First-principles data

* Y6Mg3O2N2H2Se6 [No. 2], (-212) facet: r2SCAN surface energy 0.63 J/m²